First-principles data

r2SCAN+rVV10 gives hexafluorobutadiene adsorbed on Si(111), with one CH3 on each top Si atom (non-dissociative adsorption, θ = 0.87 nm⁻²) (remark: not checked against measurements) an adsorption energy (negative if bound) of -0.37 eV. r2SCAN+rVV10 predicts that SiCl2 on clean Ru(0001) (non-dissociative adsorption, θ = 0.99 nm⁻²) (remark: this method missed its lab check; at best metastable, as a reacted form is lower in r2SCAN+rVV10) has an adsorption energy (negative if bound) of -3.87 eV. r2SCAN+rVV10 gives AlCl3 adsorbed on bare bixbyite-structured In2O3(111) (non-dissociative adsorption, θ = 0.56 nm⁻²) (remark: not checked against measurements; counts from the monomer, though the vapour can be largely dimers) an adsorption energy (negative if bound) of -3.35 eV. rev-vdW-DF2//r2SCAN+rVV10 gives α-cristobalite SiO2(101) with 4.9 Si-CH3 per nm² and adsorbed Si2H6 (non-dissociative adsorption, θ = 0.61 nm⁻²) (remark: not checked against measurements) an adsorption energy (negative if bound) of -0.26 eV. optB88-vdW//rev-vdW-DF2 gives CH3C(CH2)NH2 adsorbed on Rh(111) (remark: the same calculation in rev-vdW-DF2 missed its lab check) an adsorption energy (negative if bound) of -1.86 eV and a formation energy (against CH4(g), NH3(g) and H2(g)) of 1.36 eV. RPBE-D3//r2SCAN+rVV10 predicts that the NH2/α-Al2O3(0001) adsorption system, fluorinated surface with 15.3 bridging fluorine atoms/nm² (non-dissociative adsorption, θ = 0.73 nm⁻²) (remark: not checked against measurements) has an adsorption energy (negative if bound) of -0.11 eV. rev-vdW-DF2 gives SiI2(CH3)2 adsorbed on Mo(110) (remark: this method missed its lab check; some starts fell apart, so it may be short-lived) an adsorption energy (negative if bound) of -1.50 eV and a formation energy (against CH4(g), SiH4(g), HI(g) and H2(g)) of -2.64 eV. RPA@PBEsol//r2SCAN+rVV10 predicts that SiMe3Cl adsorbed on β-Si3N4(0001) with 6.0 NH2 and 6.0 NH per nm² (non-dissociative adsorption, θ = 0.67 nm⁻²) (remark: not checked against measurements) has an adsorption energy (negative if bound) of -0.31 eV.